With DFT (r2SCAN), we obtain for Sb at the Σ17 (530)[001] symmetric tilt boundary in bcc Mo (0.87 nm² per solute atom) (remark: not checked against measurements) a free-surface segregation energy from a substitutional site in bulk Mo (negative if bound) (solute left where the cleavage finds it) of -2.50 eV.